Computed values

Within r2SCAN on HSE06 geometries, the complex formed by boron substituting for aluminum and lithium substituting for aluminum (B_Al–Li_Al) in w-AlN (charge 0, spin 1, about C1 symmetry, nucleus: N with 1 B at 1.61 Å, 2 Al at 1.96 to 1.98 Å and 1 Li at 2.33 Å, with the most spin) is found to have a ¹⁴N quadrupole coupling constant e²qQ/h of 4.57 MHz and a local spin population from Voronoi analysis of 0.735 electrons.
Within r2SCAN on HSE06 geometries, the complex formed by carbon substituting for nitrogen and the hydrogen interstitial (C_N–H_i) in zinc blende BN (charge -1, spin 1/2, about Cs symmetry, nucleus: N with 4 B at 1.55 to 1.57 Å, 2.54 Å from the atom with the most spin) (remark: this charge is never the stable one) is found to have a ¹⁴N quadrupole coupling constant e²qQ/h of -0.15 MHz and a local spin population from Voronoi analysis of 0.016 electrons.